Hf3Ti2C2N3 in Imm2, (010) surface, 8.9 Å film | r²SCAN (remark: doubtful) | N(E) within ~0.2 eV of EF 0.233 states/eV per atom
tetragonal CoNi₄(001) in I4/m, 3.5 Å thick layer | r²SCAN+rVV10 | N(E) within ~0.2 eV of EF 1.240 states/eV per atom | spin polarization near the Fermi level -72.73 % | maximum site-projected spin moment 2.146 μB
orthorhombic MoIrAl in Imma | r²SCAN | N(E) within ~0.2 eV of EF 0.674 states/eV per atom
4Ha-tantalum diselenide, nanosheet, 4-layer stack | GAM | N(E) within ~0.2 eV of EF 0.780 states/eV per atom
cubic RuRhZnSn(110) in F-43m, 4.4 Å thick layer | HSE06 | N(E) within ~0.2 eV of EF 0.628 states/eV per atom
Rh2Ni3 in Immm, (001) surface, 19.2 Å film | r²SCAN+rVV10 | N(E) within ~0.2 eV of EF 0.940 states/eV per atom | spin polarization near the Fermi level -60.69 % | maximum site-projected spin moment 1.145 μB
tetragonal TiNbSe in P4/nmm, nanosheet, 2-layer stack | HSE06+D3(BJ) | N(E) within ~0.2 eV of EF 0.433 states/eV per atom
Mg2LaAs2 in P-3m1, (11-20) surface, 10.9 Å film | MS0 | N(E) within ~0.2 eV of EF 0.374 states/eV per atom